Computed values

Crystal	Symmetry	Functional	Result
Mn4PtAl2B4O12	I-42m, No. 121	r2SCAN+U	shear modulus G 55 GPa; Young's modulus of elasticity 146 GPa
FeScGeSe5	P21/m	r2SCAN+rVV10	calculated density 4.65 g/cm³; energy relative to competing phases 55 meV/atom; cohesive energy 4.13 eV per atom